DFT results

When the formation of Ta(CH3OH)(NH2)* from Ta(CH3O)(NH3)* on the N-terminated (10-11) facet of ε-phase TaN is calculated with optB88-vdW//rev-vdW-DF2 (remark: this method puts whole depositions too far uphill), the ΔE of reaction with adsorbates at infinite separation is 0.61 eV.

When interstitial O adjacent to a Si atom occupying an Y lattice site (O_i–Si_Y) in cubic Y2O3 (charge -1, on the Y site with 6 O at 2.25 to 2.33 Å, atom: Si with 4 O at 1.63 to 1.66 Å, part of the defect) is calculated with r2SCAN ΔSCF (remark: such values missed their lab check; the frozen core may make Si's shifts 10 to 20% too large), the Si 2p core-level binding energy shift relative to substitutional Si on the Y site in charge state +1 is -0.58 eV, the initial-state Si 2p binding-energy shift with respect to the Si_Y defect with charge +1 is -0.64 eV and the final-state component of the Si 2p CLS (vs. Si_Y with q = +1) is 0.06 eV.

We ran optB88-vdW//rev-vdW-DF2 on NCHO/Cu(111) (remark: the same calculation in rev-vdW-DF2 missed its lab check) and found that its formation energy with NH3(g), CH4(g), H2O(g) and H2(g) as reference species is 2.31 eV.

We ran r2SCAN+rVV10 on a parallel bilayer of CdI2-type CaCl2 on InSe in AbbA AbC stacking (sites labeled bottom to top, uppercase for anions and lowercase for cations, strained to the same lattice parameter) (remark: not checked against measurements) and found that its stacking energy relative to AbbA BcA is 67.35 meV per unit cell, its spacing of the atomic planes bounding the van der Waals gap is 3.821 Å and its change in electrostatic potential from the bottom vacuum to the top vacuum is 48.4 mV.

We ran r2SCAN+rVV10 on the reaction Si-N + NH3 → Si-NH2 + H-N of one molecule with one Si-N bond in Si3N4 (amorphous) (at one 1.65 Å bond picked for a low transition state and for a low product, with the attacked Si bonded to 4 N, and the leaving N to 3 Si at angles of 118° and 132° to the bond, in the product) (remark: a learned potential made the glass; the attacked bond doesn't fully break) and found that its q_Bader(attacked Si) is 3.10 e, its net atomic charge of the leaving N from Bader analysis is -2.04 e, its net Bader charge on the reacting molecule's N is -1.66 e and its Bader charge on the transferred H atom is 0.42 e.

We ran ωB97M-V//ωB97X-D3(BJ) on the gas-phase ion-pair formation e⁻ + GaMe2I → GaMeI⁺ + CH3⁻ + e⁻ (remark: not checked against measurements) and found that its thermochemical threshold at 0 K is 9.79 eV.

We ran rev-vdW-DF2 on the band of the bend of SiH bonded to C and two Si (mixed with the skeletal bend at C bonded to four Si; antisymmetric Si-C stretch of C bonded to four Si; the lower in wavenumber of 2 such; 2 modes per cell) at the reacting site after the step SiH2Cl2(g) → SiHCl2* + H* (at the two atoms of one dimer (bare Si and bare C)) on clean Si(001)-2×1 (2.4 nm² cell) (remark: the product may have lower forms; less sure, as it couples to atoms that were held) and found that its intensity-weighted band center in the harmonic approximation is 610 cm⁻¹.

When the gas-phase reaction Ru(acac)3 + H2O → Ru(OH)(acac)2 + Hacac (acac: acetylacetonato) is calculated with r2SCAN-D4//PBE0-D3(BJ) (remark: not checked against measurements), the ΔH(298 K) of reaction is 142.9 kJ/mol.

We ran PBEsol on wurtzite-type AlN with zinc substituted on 16.7% and titanium on 16.7% of the cation sites (unstressed single-domain crystal, disorder represented by a single Al32Zn8Ti8N48 quasirandom cell) (remark: not checked against measurements) and found that its piezoelectric stress coefficient e33 is 1.70 C/m², its piezoelectric stress coefficient e31 is -0.58 C/m², its piezoelectric stress coefficient e15 is -0.26 C/m² and its e31,f piezoelectric coefficient of a substrate-clamped film is -1.33 C/m².

We ran RPBE-D3(0) on r2SCAN+rVV10 geometries on one C atom on free-standing monolayer 1H-WS2 with one S vacancy in the upper face (remark: r2SCAN+rVV10 missed the one such barrier measured; bonds of the sheet break open; partly strain, at r2SCAN+rVV10's lattice constant) and found that its relative energy ΔE at the permeation TS (vs. free atom) is -1.85 eV.

When the reaction [C6H17N2Si]* + Mo(PhEt)2 → [C6H17N2Si]Mo(PhEt)* + PhEt (Mo(PhEt)2 = bis(ethylbenzene)molybdenum) at a full inhibitor layer of bis(dimethylamino)dimethylsilane (bound by SiMe2(NMe2)2 → SiC6H17N2* + ½ H2; 2.0 per nm²) on bare Mo(110) (1.54 nm² cell, gas at 10 Pa) is calculated with transition-state theory on optB88-vdW//r2SCAN+rVV10 (remark: not checked against measurements; a structure isn't fully relaxed; an unconfirmed saddle; with estimated vibrations), the log10 of net reaction events per site per second at 150 °C, disregarding competing reactions is -25.4, the log10 of net reaction events per site per second at 250 °C, disregarding competing reactions is -20.3 and the log10 of net reaction events per site per second at 350 °C, disregarding competing reactions is -16.8.

When the reaction NH2(g) + H* → NH3(g) (abstraction by a radical) at a surface N adatom on H-covered 2×2 AlN(0001) with adsorbed N adatoms (periodic surface cell, 1.00 nm²) is calculated with r2SCAN+rVV10 (remark: not checked against measurements), the net reaction energy including product desorption, from separated reactants to separated products is 0.28 eV.

We ran ωB97M-V//PBE0-D3(BJ) on the gas-phase reaction BF3 + H2S → BF2(SH) + HF (remark: not checked against measurements) and found that its ΔH(298 K) of reaction is 80.4 kJ/mol, its reaction Gibbs energy, Δ_rG, at T = 298 K and p = 1 bar is 80 kJ/mol, its reaction Gibbs energy, Δ_rG, at T = 500 K and p = 1 bar is 79 kJ/mol and its reaction Gibbs energy, Δ_rG, at T = 700 K and p = 1 bar is 78 kJ/mol.

We ran r2SCAN+rVV10 on MeNH2 adsorbed on bare RuAl(110) (coverage 1.00 per nm², intact) and found that its shortest interfacial N-Ru bond, adsorbate N to substrate Ru is 2.22 Å, its largest C-N bond length change upon adsorption is 0.014 Å, its largest C-H bond length change upon adsorption is -0.007 Å and its largest N-H bond length change upon adsorption is 0.003 Å.

When an O atom (bonded to N, and to Si of the surface) of intact adsorbed NO on bare CoSi2(111), ending in a Si-Co-Si trilayer (coverage 0.91 per nm²) is calculated with r2SCAN on r2SCAN+rVV10 geometries, the ground-state partial charge on O from Bader analysis is -0.92 e, the Bader charge of O with the core hole (hole charge included) is -0.59 e and the screening electrons gained by the adsorbate with the core hole (Bader count, which overstates charge transfer) is 0.60.

We ran HSE06 on a H interstitial defect adjacent to a F interstitial defect (H_i–F_i) in bixbyite In2O3 (ground-state configuration in each charge state) (remark: the supercell may bias an open shell's anisotropy; not checked against measurements) and found that its defect level E(+1/0) − E_v, hydrostatic strain with ΔV/V₀ = -1.5% is 0.298 eV, its defect level E(+1/0) − E_v, hydrostatic strain with ΔV/V₀ = +1.5% is 0.325 eV, its charge transition level ε(+1/0) relative to the VBM at -2% biaxial strain in the (001) plane, most favorable defect orientation is 0.349 eV, its charge transition level ε(+1/0) relative to the VBM at +2% biaxial strain in the (001) plane, most favorable defect orientation is 0.421 eV, its thermodynamic transition level (+1/0) relative to the valence band maximum, uniaxial stress along [110] giving -1% strain, energetically preferred orientation is 0.313 eV and its thermodynamic transition level (+1/0) relative to the valence band maximum, uniaxial stress along [110] giving +1% strain, energetically preferred orientation is 0.300 eV.

We ran r2SCAN on r2SCAN+rVV10 geometries on a surface Co atom (bonded to 9 Co, and to 2 O of the adsorbate; 0.2 Å above the adsorbate-free surface's top heavy atom) beside reacted H2O2 (split into 2 × OH (on Co)) on clean Co(0001) surface (adsorbed at a surface density of 1.19 × 10¹⁴ per cm²) (remark: other products may be lower) and found that its ground-state partial charge on Co from Bader analysis is 0.38 e, its Bader charge of Co with the core hole (hole charge included) is 0.22 e, its ground-state μ_spin(Co) is 1.99 μB and its m_spin at the Co site (core hole present) is 0.69 μB.

When the gas-phase ion-pair formation e⁻ + AlMe(NHMe) → AlMe⁺ + NHMe⁻ + e⁻ is calculated with r2SCAN-D4//ωB97X-D3(BJ) (remark: not checked against measurements), the thermochemical threshold at 0 K is 10.09 eV.

When a surface Si atom (bonded to 3 O, and to Co of the adsorbate; 1.1 Å below the adsorbate-free surface's top heavy atom) beside reacted CoCp(CO)2 (inserted into a surface Si-O bond) on dehydrated amorphous SiO2 with strained, exposed Si sites and 1.4 free OH/nm² (adsorbed at a surface density of 0.69 × 10¹⁴ per cm²) is calculated with r2SCAN+rVV10 (remark: one small patch, and a learned potential made the glass; the surface is metastable, as it has a lower form; other products may be lower), the shortest Si–O bond length is 1.65 Å, the longest Si-O bond distance is 1.68 Å and the length of the Si-Co bond to the adsorbed species is 2.22 Å.

When an O atom (bonded to 2 In and 1 Ga; 2.80 Å from the defect) at an O vacancy (charge +2; the missing O was bonded to 4 In; nearest metals In at 2.3 Å, In at 2.3 Å, In at 2.5 Å, In at 2.6 Å and Ga at 3.7 Å) in In-Ga-Zn oxide (amorphous, 4:1:1 metal atomic ratio) is calculated with LAK on r2SCAN geometries (remark: such values missed their lab check; a learned potential made the glass), the C_Q (e²qQ/h) of ¹⁷O is 4.43 MHz.

We ran PBE0-D3(BJ) on r2SCAN+rVV10 geometries on one N2 molecule in CH2-bridged OSG (SiCOH) with CH2 at 25% of the bridging sites (modeled as Si32C16O48H32) (migration bottleneck in a single cell, within a ring of 9 Si, 3 C and 6 O, nearest atom of the unperturbed glass 0.67 Å from the center, N–H the shortest contact at 2.25 Å) (remark: not checked against measurements; the glass is a bond-switching model) and found that its permeation energy barrier ΔE_perm (top of the easiest pathway through the glass, with the free gas as zero) is 1.13 eV and its diffusion activation energy E_D (maximum along the most favourable pathway through the glass, measured from the most stable site) is 1.41 eV.

We ran r2SCAN+rVV10 on the reaction Si-Si + HF → Si-F + H-Si of one molecule with one Si-Si bond in x = 1.75 composition of a-SiOₓ modeled by Si40O70 (at one 2.32 Å bond picked as typical, with the attacked Si bonded to 3 O and 1 Si, and the leaving Si to 2 O and 2 Si at angles of 106°, 106° and 117° to the bond, before the molecule comes) (remark: the glass is a bond-switching model) and found that its q_Bader(attacked Si) is 2.26 e and its net atomic charge of the leaving Si from Bader analysis is 1.89 e.

When a Zn atom (bonded to 5 O; 3.91 Å from the defect) at an O vacancy holding two H (charge 0; as two H on metals; the missing O was bonded to 3 In and 1 Ga; nearest metals Ga at 1.7 Å, In at 2.1 Å, In at 2.3 Å, In at 2.6 Å and Zn at 3.4 Å) in a-InGaZnO4 is calculated with LAK on r2SCAN geometries (remark: such values missed their lab check; a learned potential made the glass), the ⁶⁷Zn quadrupolar coupling constant C_Q is 13.7 MHz.

When gaseous SiBrI2⁺ (cation of: bromodiiodosilyl radical) is calculated with ωB97M-V//ωB97X-D3(BJ), the ground-state 2S + 1 value is 1.

When gadolinium-doped Hf0.5Zr0.5O2 in the polar Pca2_1 phase, Gd on 12.5% of cation sites with compensating V_O on 3.12% of O sites ((111) growth plane, +2% biaxial strain, disorder represented by a single quasi-random Hf14Zr14Gd4O62 supercell) is calculated with r2SCAN+rVV10 (remark: not checked against measurements; the polar phase is strongly distorted; linear only in small fields), the average low-frequency dielectric constant at constant strain is 32.7, the κ along the surface normal of the film (static, fixed strain) is 30.4, the clamped static relative permittivity along a (long axis) is 23.7, the static dielectric constant along b at fixed strain is 29.4 and the ε_33^S (static, polar axis c) is 44.9.

When the first-order saddle point on the gas-phase ligand-exchange pathway from TaI5 + SiH2Cl2 to TaClI4 + SiH2ClI (on the singlet surface) is calculated with ωB97X-D3(BJ), the interatomic distance R(Ta-I) of the cleaving bond is 2.80 Å, the Mayer bond order for the Ta-I bond being cleaved is 0.76, the interatomic distance R(Si-Cl) of the cleaving bond is 2.28 Å, the Mayer bond order for the Si-Cl bond being cleaved is 0.71, the Ta-Cl distance (forming bond) is 2.59 Å and the Mayer bond index for the forming Ta-Cl bond is 0.54.

When Hf on Ti's site in tetragonal SrTiO3 (I4/mcm) (charge 0) is calculated with r2SCAN (remark: such values missed their lab check), the initial-state O 1s core-level shift (CLS) in binding energy vs. pristine bulk, mean over 6 atoms 2.0 Å from the defect centre is -0.04 eV.

We ran transition-state theory on RPBE//r2SCAN+rVV10 on the etch step (*GeH)(*Si)2SiH + HF(g) → (*GeH)(*Si)SiHF + *SiH (HF breaking the Si-Si back bond) on Si0.5Ge0.5(100)-(2×1), with one H on each dimer atom (at the Si that starts bonded to H at 1.49, Si at 2.35, Si at 2.36 and Ge at 2.46 Å, whose 2.36 Å bond breaks, 1.22 nm² cell) (remark: r2SCAN+rVV10 missed its lab check on barriers; one random arrangement of the alloy) and found that its log10(r/s⁻¹) for barrier crossing per vacant site from the gas at 1 Torr and 25 °C is -23.4, its log10(r/s⁻¹) for barrier crossing per vacant site from the gas at 1 Torr and 250 °C is -11.9 and its log10(r/s⁻¹) for barrier crossing per vacant site from the gas at 1 Torr and 600 °C is -5.7.

We ran RPBE//rev-vdW-DF2 on a (10-11)-oriented hexagonal intermetallic WAl5 surface (P6_322) (outer planes as cut: Al/W/Al/W at depths of 0.0/0.3/0.6/0.9 Å) (remark: not checked against measurements) and found that its WF is 4.17 eV.

When the aqueous cleavage of the Sn-O bond of Sn(CH3)(OH)2-OSn(OH)2CH3 (a cluster model of a tin-oxo resist) by Cl⁻ (3 additional explicit H₂O, etchant at 1 mol L⁻¹, path starting with binding of the new group at the metal center) is calculated with B3LYP-D4/C-PCM (remark: this method missed its lab check; the metal has fewer neighbors than in many solids, so may react far more easily than its film; the metal may hold too few waters; ωB97M-V's barriers on metals are below measured ones; forms with a further bridge, which can be much lower, were left out), the free-energy increase ΔG at 25 °C between the two states identified by ωB97M-V as setting the barrier is 30.7 kJ/mol.

When a free-standing (110) slab of monoclinic (P21/c) ZrO2 with 8 cation layers (clean film held at -1.5% biaxial lattice strain) is calculated with r2SCAN+rVV10 (remark: not checked against measurements), the bulk stress σ_xx at the same strain (x along the 5.21 Å in-plane cell edge, tension positive) is -3.37 GPa, the normal stress in the film plane at 90° to the 5.21 Å cell edge for bulk material under identical strain (compression negative) is -6.42 GPa, the absolute value of the bulk shear stress τ_xy at the film's strain (x along the 5.21 Å lattice vector, z along the film normal) is 0.30 GPa, the longitudinal surface stress along the 5.21 Å edge of the surface cell (negative if compressive) is -3.77 N/m, the transverse surface stress (90° to the 5.21 Å cell axis, tensile > 0) is 1.35 N/m and the absolute shear surface stress along the 5.21 Å lattice vector is 0.44 N/m.

When the reaction HfCl4 → HfCl3* + Cl* on OH-covered m-HfO2(-111) (terminal hydroxyls: 2.3 nm⁻², bridging hydroxyls: 2.3 nm⁻²) (simulation cell cross-section 1.31 nm²) is calculated with ωB97M-V//r2SCAN+rVV10 (remark: not checked against measurements; other bonds change too), the reaction energy to the adsorbed products, relative to the separated reactants is -3.17 eV.